Calculated properties

Formula	Symmetry	Functional	Calculated direct band gap [eV]
CsScCrCl6	C2	HSE06	3.31